DFT results

Ru(C2H5)Cp(CO)2 adsorbed on Ru(10-11); r²SCAN+rVV10//rev-vdW-DF2 (remark: the same calculation in rev-vdW-DF2 missed its lab check; some starts fell apart, so it may be short-lived); adsorption energy (negative values indicate binding): -3.90 eV; formation energy relative to Ru(s), CH₄(g), H₂O(g) and H₂(g): 8.64 eV
amorphous indium gallium zinc oxide with an atomic ratio of In:Ga:Zn = 1:4:1, O atom (neighbours Ga at 1.89 Å (which has 4 O), Ga at 1.93 Å (4 O), Ga at 1.93 Å (4 O)), melt-quench model no. 1, without defects; HSE06 ΔSCF on r²SCAN geometries (remark: not checked against measurements; a learned potential made the glass); O 1s core-level binding energy shift relative to the O average in the defect-free film: 1.00 eV
amorphous indium gallium zinc oxide with an atomic ratio of In:Ga:Zn = 2:1:2, H atom (of a hydroxyl; nearest O at 0.968 and 2.36 Å; its O has Zn at 1.96 Å (which has 4 O), Zn at 2.28 Å (5 O), In at 2.53 Å (6 O)) at interstitial H (charge -1; as a hydroxyl; nearest metals Zn at 2.5 Å, In at 2.6 Å, Ga at 2.6 Å, Zn at 2.6 Å and Zn at 2.7 Å); r²SCAN (remark: such values missed their lab check, which had only other elements; a learned potential made the glass; it may ionize in a larger cell; metals trap two of the electrons, and in HSE06 such forms are almost never as stable as charge +1); C_Q (e²qQ/h) of ²H: 0.294 MHz; quadrupolar asymmetry: 0.03
gas-phase reaction Ti(NMe2)3(dmae) → Ti(NMe2)3 + dmae, dmae: 2-dimethylaminoethoxo; a collision-limit estimate on ωB97M-V//PBE0-D3(BJ) (remark: not checked against measurements; unsure, as CCSD(T) disagrees); log10 of the upper-bound first-order rate constant (s⁻¹) in the high-pressure limit at 200 °C: -26.3; log10 of the upper-bound first-order rate constant (s⁻¹) in the high-pressure limit at 300 °C: -18.0; log10 of the upper-bound first-order rate constant (s⁻¹) in the high-pressure limit at 400 °C: -12.2
Al4Ca [I4/mmm], Al vacancy, site of multiplicity 4 and symmetry -4m2; r²SCAN + dilute-defect thermodynamics (remark: this method missed its lab check on diffusion in compounds); E_f^eff (300 °C, stoichiometric): 0.73 eV; Arrhenius formation energy at 300 °C in Al-rich material (0.2 at.% excess Al): 0.92 eV; Arrhenius formation energy at 300 °C in Ca-rich material (0.2 at.% excess Ca): 0.16 eV
Ca-substituted polar orthorhombic Hf₀.₅Zr₀.₅O₂ with Ca on 3.12% of cation sites and 1.56% of the O sites vacant to compensate it, (001) film with ε_xx = ε_yy = +2% in the film plane, one Zr₁₆Hf₁₅CaO₆₃ SQS supercell, homogeneous reversal, former spacer layers carrying the polarization afterwards and former polar layers acting as spacers; GGA-PBEsol (remark: not checked against measurements); polarisation switching barrier: 14.7 meV per formula unit; total energy change on polarization reversal with the dopant configuration frozen: 9.9 meV per formula unit; P_s = ΔP/2 along the c axis: 43.1 μC cm⁻²
Cu single atom + V_Se(top) in free-standing 1T-PtSe₂ monolayer, at its adsorption site for approach from above, sheet supercell of 47 atoms; r²SCAN+rVV10; highest occupied molecular orbital (HOMO) energy with respect to the vacuum on the atom's side of the sheet: -4.92 eV; LUMO energy referenced to vacuum at the atom-bearing face: -4.68 eV
gas-phase abstraction reaction of Cl atoms with Ga(CH₃)₃ to give Ga(CH₂)(CH₃)₂ and HCl; ωB97X-D3(BJ); net atomic charge of Ga in the first product by Hirshfeld partitioning: 0.49 e; Cl-H distance (new bond, second product): 1.28 Å; MBO(Cl–H) for the new bond in the second product: 0.99; Hirshfeld charge on Cl in the second product: -0.13 e
amorphous TiO₂ (OH density 4.1 nm⁻²) bearing the surface product of Mo(CO)₆ → Mo(CO)₅* + CO, reaction Mo(CO)5* + H2 → Mo(CO)4(H2)* + CO, at a gas pressure of 10 Pa, in a 1.46 nm² simulation cell; transition-state theory on optB88-vdW//r²SCAN+rVV10 (remark: not checked against measurements; one patch of a glass that a learned potential made; the ligand could probably leave far faster unaided); common logarithm of the net per-site reaction rate in s⁻¹ at 150 °C, competition from other reactions ignored: -6.9; common logarithm of the net per-site reaction rate in s⁻¹ at 250 °C, competition from other reactions ignored: -4.3; common logarithm of the net per-site reaction rate in s⁻¹ at 350 °C, competition from other reactions ignored: -2.6; common logarithm of the net per-site reaction rate in s⁻¹ at 450 °C, competition from other reactions ignored: -1.4
gas-phase dissociative electron attachment e⁻ + BMe3(PH3) → BMe2(PH3)⁻ + CH3; r²SCAN-D4//ωB97X-D3(BJ) (remark: not checked against measurements); thermochemical threshold at 0 K: 2.83 eV
(101) surface of α-cristobalite SiO₂ with a single-silanol density of 4.9 nm⁻², C atom (in CH3; bonded to 3 H, and to Si of the surface) of reacted GaMe (split into GaHO (with OH from the slab, with no bond to the surface) and CH3 (on Si)), θ = 0.61 nm⁻²; r²SCAN ΔSCF on r²SCAN+rVV10 geometries (remark: not checked against measurements; other products may be lower); core-level C 1s binding-energy shift (relative to C bonded to 3 H and Ga in gaseous GaMe): 0.48 eV; initial-state part of the C 1s shift (relative to C bonded to 3 H and Ga in gaseous GaMe): 0.98 eV; final-state (screening) part of the C 1s shift (relative to C bonded to 3 H and Ga in gaseous GaMe): -0.50 eV
BN [F-43m], N on B's site, charge 0, atom: N with 3 N at 1.44 Å, part of the defect; r²SCAN ΔSCF (remark: such values missed their lab check); E_B(N 1s) − E_B(N 1s, perfect crystal): 2.49 eV; initial-state contribution to the N 1s core-level shift relative to the perfect crystal: 2.61 eV; final-state term of the N 1s CLS (referenced to the defect-free bulk): -0.12 eV
the gas-phase dissociative ionization e⁻ + Al(allyl)2 → Al(allyl)⁺ (rearranged) + allyl + 2 e⁻; B2GP-PLYP-D3(BJ)//ωB97X-D3(BJ) (remark: not checked against measurements); thermochemical threshold at 0 K: 8.68 eV
gaseous GaH(NH2)2, name: diamidohydridogallium; binary-encounter-Bethe (BEB) theory on Hartree-Fock orbitals with an ωB97M-V threshold (remark: not checked against measurements); total EI cross section (10 eV): 0.106 Å²; total EI cross section (12 eV): 0.474 Å²; total EI cross section (15 eV): 1.42 Å²; total EI cross section (20 eV): 3.15 Å²; total EI cross section (30 eV): 5.66 Å²; total EI cross section (50 eV): 7.83 Å²
parallel bilayer of H-MoTe2 in AbA AbA stacking, P_⊥ = 4 GPa, sites bottom → top, anions uppercase; DFT-LDA (remark: not checked against measurements); relative stacking enthalpy (AbA BcB set to zero): 289.82 meV per unit cell; vertical separation between the closest atomic planes of neighboring layers: 3.710 Å
NH₂/NH-terminated amorphous Si₃N₄ (4.3 NH₂/nm², 4.3 NH/nm²), reaction [C4H7O2]* + MoCl5 → Cl* + [C4H7O2]MoCl4 at a full inhibitor layer of butanoic acid (bound by nPrCOOH + NH2* → C4H7O2* + NH3; 4.3 per nm²), supercell area of 1.16 nm²; optB88-vdW//r²SCAN+rVV10 (remark: not checked against measurements; a structure isn't fully relaxed; from a constrained structure, not a true saddle; its edge-sharing tetrahedra may be unusually reactive; one patch of a glass that a learned potential made; other bonds change too; the slab has a lower form); energy of the transition state with respect to the separated reactants: 3.58 eV